## α-cristobalite SiO2(101) surface with 4.9 single silanol groups per nm², band of the bend of OH bonded to Si (mixed with the Si-O stretch of OH bonded to Si; motion of the slab's own bonds; the higher in wavenumber of 2 such; one mode per cell) at the reacting site before the step O-HfCl3* + O → O-HfOCl2* + Cl (earlier: HfCl4 binds at O-H and loses Cl as HCl), supercell cross-section 1.6 nm²
r²SCAN+rVV10 results
remark: such values missed their lab check in r2SCAN+rVV10
wave number (harmonic): 972 cm-1